| crystal | space group | theory | remark | mixing energy relative to FeSn2 and CoSn2 in the I4/mcm structure [meV atom⁻¹] |
|---|---|---|---|---|
| Fe3CoSn8 | P422 | vdW-DF-C09 | not the ground state; doubtful: it includes the strain energy of another functional's geometry | 19.62 |